Computed values

## amorphous In-Ga-Zn oxide (In:Ga:Zn = 1:1:2), O atom (bonded to 1 In and 2 Ga; 2.96 Å from the defect) at interstitial H (charge -1; as a hydroxyl; nearest metals Zn at 2.4 Å, Zn at 2.5 Å, Zn at 2.6 Å, In at 2.8 Å and Zn at 3.1 Å)
HSE06 on r2SCAN geometries results
remark: such values missed their lab check; a learned potential made the glass; it may ionize in a larger cell; metals trap two of the electrons, and in HSE06 such forms are almost never as stable as charge +1
¹⁷O C_Q: 5.54 MHz

## NH2/NH-terminated β-Si3N4(0001) (6.0 NH2 nm⁻², 6.0 NH nm⁻²), reaction N-Hf(NMe2)3* + NH3 + NH3 → N-Hf(NH2)(NMe2)2* + HNMe2 + NH3 (co-reactant's ligand exchange; following N-H* + Hf(NMe2)4 → N-Hf(NMe2)3* + HNMe2; the grafted Hf is bonded to one NH and one NH2 of the surface), 1.50 nm² supercell
r2SCAN+rVV10 results
remark: not checked against measurements
energy of co-adsorbing both molecules ahead of reaction (negative when bound): -1.12 eV
reaction energy after desorption of the gaseous product, relative to the separated reactants: 0.18 eV
energy change from the separated reactants to the separated products, at the energetically preferred site found: -0.05 eV
energy of the adsorbed products relative to the separated reactants, before desorption: -0.54 eV
total desorption energy of the two gaseous products: 0.71 eV

## aminated monoclinic HfO2(001), with 3.8 bridging NH2 and 3.8 bridging OH per nm², etch step *Hf + *NH2 + HBr(g) → *Hf-Br + NH3(g) (HBr turning NH2 into NH3), 1.06 nm² cell
HSE06-D3(BJ)//r2SCAN+rVV10 results
remark: not checked against measurements; a better way to the gas may need less; no saddle was found; the surface is metastable, as it has a lower form
overall activation energy with desorption included, taken as the largest climb from any state to a later one: 1.18 eV

## CrO2Cl2 adsorbed on the bare (111) facet of Cu, intact molecule, surface coverage 1.14 nm^-2
r2SCAN+rVV10 results
remark: this method missed its lab check
Ead (negative values indicate attraction to the surface): -2.94 eV

## hexagonal lanthanum oxide (P-3m1, trigonal), La vacancy adjacent to the O vacancy, charge -2, spin 1/2, on the O site with 4 La at a mean 2.39 Å, about Cs symmetry, nucleus: La with 7 O at 2.35 to 2.71 Å, 3.95 Å from the atom with the most spin, mean of 2 alike
r2SCAN on HSE06 geometries results
spin density integrated over the atom's Voronoi cell: 0.002 electrons

## the reaction Ti(CH3CH(CH3)OH)(CH3CH(CH3)O)2(NH2)* → Ti(CH3CH(CH3)O)2(NH2)* + CH3CH(CH3)OH* on N/Ti-terminated TiN(100)
rev-vdW-DF2 results
remark: this method missed its lab check
activation energy from the adsorbed reactant: 0.59 eV

## hydrogen–nitrogen neutral-atom pair in isolation, lowest electronic state found, relative to the separated-atom limit
scalar-relativistic ωB97M-V results
remark: not checked against measurements
interaction potential at an internuclear distance of 0.05 Å: 1539.7 eV
interaction potential at an internuclear distance of 0.07 Å: 1000.0 eV
interaction potential at an internuclear distance of 0.1 Å: 616.2 eV
interaction potential at an internuclear distance of 0.125 Å: 447.7 eV
interaction potential at an internuclear distance of 0.15 Å: 340.3 eV
interaction potential at an internuclear distance of 0.2 Å: 212.6 eV

## gaseous MoCl5(AsH3), name: (arsine)pentachloromolybdenum
B2GP-PLYP-D3(BJ)//ωB97X-D3(BJ) results
remark: not checked against measurements
vertical ionisation energy (VIE): 8.36 eV
adiabatic ionisation potential (AIP) for forming the cation as weakly bound fragments: 8.41 eV
vertical electron affinity: 3.33 eV
AEA: 3.75 eV
E(neutral) − E(anion) at the anion's equilibrium geometry: 3.89 eV

## amorphous oxide with a metal composition of In:Ga:Zn = 5:1:6, O atom (bonded to 4 In; 3.10 Å from the defect) at an O vacancy holding two H (charge +2; as one H on metal and a hydroxyl; the missing O was bonded to 3 In; nearest metals In at 2.0 Å, In at 2.3 Å, In at 2.6 Å, In at 2.9 Å and In at 3.3 Å)
HSE06 on r2SCAN geometries results
remark: such values missed their lab check; a learned potential made the glass
¹⁷O C_Q: 1.45 MHz

## decomposition of surface-bound CHCH2CH2C to surface-bound CCH2CH2C and hydrogen adatom on Ir(111)
rev-vdW-DF2 results
remark: the saddle has no imaginary mode on a rigid slab
stretched C-H bond length in the TS geometry (bond breaking): 1.31 Å
Q_ads^TS (Bader, net): -0.44 e
zero-point energy correction to the forward activation energy: -0.10 eV

## gas-phase dissociation Mg(NH2)(OtBu) → Mg(NH2) + OtBu
B2GP-PLYP-D3(BJ)//ωB97X-D3(BJ) results
remark: not checked against measurements
bond dissociation energy at 0 K: 4.23 eV

## the reaction CHCHC(O)CHCCHC* → CCHCCHCO* + C2H2* on Ni(111)
rev-vdW-DF2 results
remark: not checked against measurements
reaction energy E_rxn, non-interacting separate adsorbates: -0.36 eV

## niobium disilicide (NbSi2) (P6_222, hexagonal), free-standing 0.22 nm thick (0001) film, 1 monolayer, 300 K, transport along [10-10]
RPBE on rescaled r2SCAN geometries results
remark: not checked against measurements
Sharvin conductance per width GSh/W at a Fermi-level offset of -0.2 eV: 4.73 G₀/nm
Sharvin conductance per width GSh/W at a Fermi-level offset of -0.1 eV: 5.93 G₀/nm
Sharvin conductance per width GSh/W at a Fermi-level offset of +0.1 eV: 4.81 G₀/nm
Sharvin conductance per width GSh/W at a Fermi-level offset of +0.2 eV: 3.84 G₀/nm

## Σ27 (552)[1-10] symmetric tilt grain boundary in bcc Nb
r²SCAN results
remark: not checked against measurements
separation energy: 3.66 J/m2

## amorphous oxide with a metal composition of In:Ga:Zn = 1:1:4, O atom (bonded to 4 Zn; 3.22 Å from the defect) at interstitial H (charge -1; as H on metal; nearest metals Zn at 1.6 Å, Zn at 1.8 Å, In at 2.9 Å, Zn at 3.0 Å and In at 3.3 Å)
r²SCAN results
remark: such values missed their lab check; a learned potential made the glass; usually not the lowest form at this charge
¹⁷O C_Q: 1.28 MHz
quadrupolar asymmetry parameter ηQ: 0.40

## polar orthorhombic (Pca21) HfO2 with Yb on 6.25% of the cation sites and compensating vacancies on 1.56% of the O sites, stress-free, one quasi-random Hf30Yb2O63 cell, single domain, axis 1 the long one and 3 along the polarization as counted from fluorite
HSE06 results
remark: not checked against measurements
elastic stiffness coefficient c44 (Voigt notation): 92 GPa
elastic stiffness coefficient c55 (Voigt notation): 81 GPa
elastic stiffness coefficient c66 (Voigt notation): 121 GPa

## O-site vacancy in 2:1 In:Zn amorphous oxide (cation atomic ratio), sample #7, 168 atoms
DD-PBE0 + transition-state theory with r2SCAN prefactors results
remark: a learned potential made the glass; not checked against measurements; corrected for the glass's own relaxation
lg(D / cm² s⁻¹) at 100 °C for q = +2: -17.8
lg(D / cm² s⁻¹) at 200 °C for q = +2: -14.5
lg(D / cm² s⁻¹) at 300 °C for q = +2: -12.3
lg(D / cm² s⁻¹) at 400 °C for q = +2: -10.7

## N2H4 adsorbed on Cl-precovered Rh(111) with 4.0 Cl atoms per nm², supercell area of 1.01 nm²
RPBE//rev-vdW-DF2 results
remark: the same calculation in rev-vdW-DF2 missed its lab check on clean surfaces
adsorption energy, with more negative values meaning stronger binding: -0.59 eV
adsorption energy penalty vs. the clean surface (positive = weaker binding): 0.01 eV

## (110) silicon with a nitrided SiO2 dielectric, Si atom (bonded to 4 O at 1.61 to 1.63 Å; 1.4 Å into the amorphous SiO2 from the interface) in a stack
HSE06 ΔSCF results
remark: atoms' shifts narrowly missed their lab check; one small model of the interface; the frozen core made Si's shifts 12% too large in test molecules; includes this model's interface dipole
Si 2p binding energy shift relative to the average inside the Si layer: 3.73 eV

## gaseous YI2, name: yttrium diiodide
CCSD(T)//ωB97X-D3(BJ) results
remark: not checked against measurements; probably a little low, as the bonds to iodine come out too short
vertical electron affinity: 1.64 eV
E(neutral) − E(anion) at the anion's equilibrium geometry: 1.79 eV

## reaction CH3CH2CH2C(a) → CH3CH2CHC(a) + H(a) on Al-terminated γ-TiAl(110)
RPBE//rev-vdW-DF2 results
activation energy from the adsorbed reactant: 1.10 eV

## rutile SnO2 (P42/mnm), Ni on Sn's site, neutral, 1e20 defects/cm³
r2SCAN + T-matrix and Boltzmann transport results
remark: this method missed its lab check
mean defect scattering rate of 1.5 THz phonons: 0.60 ns⁻¹
mean defect scattering rate of 2 THz phonons: 1.9 ns⁻¹
mean defect scattering rate of 3 THz phonons: 21 ns⁻¹
mean defect scattering rate of 4 THz phonons: 54 ns⁻¹
mean defect scattering rate of 6 THz phonons: 84 ns⁻¹
mean defect scattering rate of 8 THz phonons: 80 ns⁻¹

## Sn(OMe)4 adsorbed on α-cristobalite SiO2(101) with 4.9 single silanols per nm², intact molecule, surface coverage 0.61 nm^-2
r2SCAN+rVV10 results
surface deformation energy: 0.41 eV
ΔE_def of the adsorbate: 0.64 eV
adsorbate-surface interaction energy E_int at the adsorbed geometry: -2.80 eV
ΔEc,nl on adsorption (nonlocal dispersion term): -0.49 eV

## reduced-density amorphous InGaZnO4 (ρ = 4.75 g cm⁻³), O atom (bonded to 2 In, 1 Ga and 1 Zn; 2.66 Å from the defect) at an O vacancy (charge +2; the missing O was bonded to 3 In and 1 Ga; nearest metals In at 2.0 Å, Ga at 2.2 Å, In at 2.4 Å, In at 2.8 Å and Zn at 3.5 Å)
r²SCAN results
remark: not checked against measurements; a learned potential made the glass; without the cell's charged background, about 0.2 eV higher per unit of positive charge; with the core hole its sign may differ
initial-state O 1s core-level binding energy shift relative to the O average in the defect-free film: 0.35 eV
change in the atom's initial-state O 1s binding energy on introducing the defect: 0.09 eV

## bare MgO(100), O atom (bonded to C, and to Mg of the surface; one of 2 alike) of intact adsorbed CO2, coverage 0.71 per nm²
r2SCAN ΔSCF on r2SCAN+rVV10 geometries results
O 1s core ionization energy (relative to the vacuum level of the surface with no adsorbate, calibrated using one experimental peak): 536.12 eV
O 1s binding energy shift relative to the substrate peak: 2.25 eV
O 1s XPS shift due to initial-state effects, measured from the substrate's own peak: 1.47 eV
final-state (screening) contribution to the O 1s binding energy shift from the substrate line: 0.78 eV

## gaseous Si(NH2)4, name: tetraaminosilane
ωB97X-D3(BJ) results
Hirshfeld charge of the silicon atom: 0.46 e
Hirshfeld partial charge of each amido group: -0.11 e

## gaseous MoMeF4, name: tetrafluoro(methyl)molybdenum
ωB97M-V//ωB97X-D3(BJ) results
remark: a ground state's spin is unsure
energy change on structural relaxation of the cation after vertical ionization: -0.41 eV

## the aqueous equilibrium [TiOF3(OH)]²⁻ + HF ⇌ [TiOF4]²⁻ + H2O
ωB97M-V/SMD//B3LYP-D4 with 12 explicit outer waters results
remark: not checked against measurements, and ωB97M-V/SMD's mean absolute error on binding constants is 1.8 log units
log10 equilibrium constant (25 °C): 6.0
standard molar Gibbs energy of reaction at 25 °C: -34.5 kJ/mol

## gas-phase reaction Co(CH2CHCH2)(CO)3 → Co(CH2CHCH2)(CO)2 + CO
r2SCAN-D4//PBE0-D3(BJ) results
remark: the same calculation in ωB97M-V missed its lab check
molar enthalpy of reaction at 298 K: 132.4 kJ/mol

## AlH3Cl* + MoO2Cl* → MoHO2Cl* + AlH2Cl* on Mo(110)
rev-vdW-DF2 results
remark: this method puts whole depositions too far uphill; a bond is so stretched that an adsorbate may be little more than its pieces
reaction energy E_rxn, non-interacting separate adsorbates: -0.31 eV

## H/Si0.5Ge0.5(100)-(2×1) (1 H per dimer atom) + HCl (4.9 nm⁻²), recoil ejection of GeH2 from the surface, kick along the outward normal to the group GeH2 as a whole, which has 1 Ge-Si and 1 Ge-Ge bonds to the surface and whose Ge lies 3.36 Å below the highest atom, 1.22 nm² cell at 0 K, one trajectory after a recoil of 5.831 eV
r2SCAN molecular dynamics results
Δz(GeH2, t = 241.94 fs): 3.51 Å
Δz(GeH2, t = 303.91 fs): 4 Å
Δz(GeH2, t = 371.77 fs): 4.5 Å
Δz(GeH2, t = 445.34 fs): 5.01 Å
Δz(GeH2, t = 515.44 fs): 5.5 Å

## Ba-substituted perovskite SrTiO3 (3 Ba on Sr sites per 4 formula units), lowest arrangement found, (001) film at -2% biaxial strain, space group P4mm, pseudocubic axes a ≤ b, single domain at 0 K and fixed strain
PBEsol results
remark: the same calculation in r2SCAN+rVV10 missed its lab check; for one orientation of the dopants; the cell is polar, so this may be a frozen ferroelectric's response; omits the quantum motion that keeps real SrTiO3 non-polar
large-signal εr (E ⊥ film plane, ±1 MV/cm): 27.2
through-thickness polarization induced by a 1 MV/cm field (polarity with the weaker response): 2.25 μC/cm2
electrostatic energy density stored at 1 MV/cm in the dielectrically stiffer direction along the film normal: 1.10 J/cm³